Computed values

PBE+U predicts that NiTiF₆ (Fm3̄m, No. 225) (constrained to the NiZrF₆ lattice) has a compression modulus of 46 GPa.
PET-MAD-S 1.6 (machine-learned potential) gives InGaAs₂ (P3m1, No. 156) (+3% equibiaxial strain in (112̄0)) a V/N of 26.7 Å^3/atom.